Simulation summary

When Ti3W3Al2C4 [P3m1] (+1.6% uniaxial strain along [0001]) is calculated with LDA, the average DOS within approximately ±0.4 eV of the Fermi level is 0.380 states/eV per atom, the E(ε) − E(0) is 3.012 meV/atom and the tension-positive uniaxial stress is 5.152 GPa.
We ran r²SCAN on AlSr<sub>2</sub>NbO<sub>6</sub> [P4/mmm, #123] and found that its average volume per atom is 12.0 Å³/atom.
When Co10NiPtAl4 [Imm2] (-3% uniaxial strain along [100]) is calculated with SOGGA, the magnetization M is 0.81 μ_B/atom.
When PbMg<sub>2</sub>Se<sub>2</sub>Te [Immm, #71] (uniaxially strained by +1.5% along [001]) is calculated with MACE-MPA-0 (machine-learned potential), the E(ε) − E(0) is 1.239 meV/atom and the tension-positive uniaxial stress is 1.006 GPa.